DFT results

- HgZn$_3$S$_3$Te (No. 156): PET-OMAD-S+D3(BJ) (machine-learned potential) volume 21.6 Å³/atom
- TiVW$_2$ (No. 65): PBEsol Voigt-Reuss-Hill Poisson ratio ν$_{VRH}$ 0.356, longitudinal acoustic velocity (polycrystalline average) 5.058 km s⁻¹, aggregate shear-wave velocity V$_S$ 2.388 km s⁻¹, Debye characteristic temperature from elastic data 324.6 K
- BaCuZnAs2 (I-4m2): HISS+SOC calculated energy gap 0.00 eV
- Ti$_3$Mo$_2$Pd (No. 123): revTPSS electronic DOS in a window of about ±0.2 eV centered on the Fermi energy 1.047 states/eV per atom
- SiCl$_3$ (No. 148): r²SCAN+D3(BJ) volume 28.8 Å³/atom
- L12 PtNi$_3$ (No. 221): LDA magnetic moment 0.57 μB per atom; vs experimental value: saturation moment per atom 0.415 μB (Cu3Au type, 0 K, ordered state)
- GaAl4N5 (Imm2): PBEsol lowest zone-center optical phonon frequency (negative if imaginary) 154.5 cm-1, mean clamped-ion dielectric constant 4.840, directionally averaged lattice thermal conductivity κ$_L$ at 300 K 103.9 W m⁻¹ K⁻¹, average lattice thermal conductivity of the isotopically pure crystal at 300 K 107.2 W m⁻¹ K⁻¹, polarization-averaged long-wavelength refractive index 2.200
- LaPbSOCl (Pm): SevenNet-0+D3(BJ) (machine-learned potential) Debye characteristic temperature from elastic data 176.3 K
- FrPtO$_2$ (No. 63): HSE06 calculated energy gap 0.00 eV
- Cd$_2$GeSiN$_4$ (No. 82): PET-OMat-S (machine-learned potential) volume 12.8 Å³/atom
- Mo$_4$W$_3$Al (No. 47): EAM (force field) arithmetic mean of the Voigt and Reuss shear moduli 107.5 GPa, Hill-averaged Young's modulus 280.1 GPa, Voigt-Reuss-Hill Poisson ratio ν$_{VRH}$ 0.302, longitudinal acoustic velocity (polycrystalline average) 5.523 km s⁻¹, aggregate shear-wave velocity V$_S$ 2.939 km s⁻¹, Debye characteristic temperature from elastic data 387.6 K
- GeSn2S2Se4 (P3m1), on the lattice of NbSn2S2Se4: rVV10 (remark: without LO-TO splitting) top zone-centre optical mode 319 cm-1